First-principles data

monoclinic BaPbGeS4 (P2_1/m) by r2SCAN + spin-orbit coupling => energy separation of the spin-split valence bands 0.00 meV, valence-band spin-splitting constant 0.00 eV Å, spin-splitting energy ΔE (CB) 0.00 meV, conduction-band spin-splitting coefficient α 0.00 eV Å
orthorhombic BaSr2As4 (Fdd2) by r2SCAN + spin-orbit coupling => energy separation of the spin-split valence bands 1 meV, spin-splitting energy ΔE (CB) 0.00 meV
orthorhombic Ba(H2Se)(SeH)2 (Pmc2_1) by r2SCAN + spin-orbit coupling => energy separation of the spin-split valence bands 0.00 meV, spin-splitting energy ΔE (CB) 0.00 meV
monoclinic PbSn2GeTe4 (P2/m) by r2SCAN + spin-orbit coupling => energy separation of the spin-split valence bands 0.00 meV, valence-band spin-splitting constant 0.00 eV Å, spin-splitting energy ΔE (CB) 0.00 meV, conduction-band spin-splitting coefficient α 0.00 eV Å
orthorhombic YbBr2 (Pbca) by r2SCAN + spin-orbit coupling => energy separation of the spin-split valence bands 0.00 meV, valence-band spin-splitting constant 0.00 eV Å, spin-splitting energy ΔE (CB) 0.00 meV, conduction-band spin-splitting coefficient α 0.00 eV Å
orthorhombic Ra(BF4)Cl (Pmn2_1) by r2SCAN + spin-orbit coupling => energy separation of the spin-split valence bands 0.00 meV, spin-splitting energy ΔE (CB) 0.00 meV
monoclinic C16H12B2Mn2O6 (P2_1/c) by r2SCAN + spin-orbit coupling => energy separation of the spin-split valence bands 0.00 meV, valence-band spin-splitting constant 0.00 eV Å, spin-splitting energy ΔE (CB) 0.00 meV, conduction-band spin-splitting coefficient α 0.00 eV Å
rhombohedral Sb2S3 (R-3m) by r2SCAN + spin-orbit coupling => energy separation of the spin-split valence bands 0.00 meV, valence-band spin-splitting constant 0.00 eV Å, spin-splitting energy ΔE (CB) 0.00 meV, conduction-band spin-splitting coefficient α 0.00 eV Å